Simulation summary

Within rev-vdW-DF2, the reaction Zr(CH3NCH2)* → Zr* + CH3NCH2* on Si-terminated ZrSi2(021) (axes c < a < b) is found to have a Zr-N bond length in the transition state (breaking bond) of 3.10 Å, an abs(ν_imag) at the TS, rigid slab of 41 1/cm, a net adsorbate charge at the transition state from Bader analysis of -0.13 e and a zero-point energy contribution to the forward activation barrier of -0.02 eV.